Formula  Space group  Method  States at Fermi level with spin-orbit coupling [per eV per atom]
BiZrIrO6  P-31c  r2SCAN  0.18